Simulation summary

Calculations on an O atom (bonded to 2 In and 2 Zn; 3.78 Å from the defect) at an O vacancy (charge 0; the missing O was bonded to 1 In, 1 Ga and 2 Zn; nearest metals Ga at 1.5 Å, In at 1.9 Å, Zn at 2.2 Å, Zn at 2.5 Å and In at 3.5 Å) in a-InGaZnO4 obtained at a quenching rate of 270 K ps⁻¹ with LAK on r2SCAN geometries (remark: such values missed their lab check; a learned potential made the glass) yield an oxygen-17 quadrupolar coupling C_Q of 3.15 MHz.